{"formula": "Ca2In2O5", "sg": "Pnma, #62", "xc": "r2SCAN", "electric field gradient Vzz at Ca [×10²¹ V/m²]": -3.02, "electric field gradient asymmetry η at the calcium nucleus": 0.93, "magnitude of the Ca quadrupole coupling constant [MHz]": 2.98, "highest ν_NQR(Ca) [MHz]": 0.579}
{"formula": "C14H8Mn2MoN12", "sg": "P-1", "xc": "r²SCAN+rVV10", "energy separation to the next valence band of the same spin [eV]": 0.19}